Computed values

Compound & Symmetry & Case & Functional & Remark & Result \\
\hline
hexagonal cesium magnesium chloride & - & - & PET-MAD-S 1.6 (machine-learned potential) & - & volume 29 Å3/atom \\
Ta2LiNaO6 & R3 & -4.5% [11-20] uniaxial strain, lateral dimensions fixed & DFT-PBE & doubtful & E(ε) − E(0) 17.49 meV/atom \\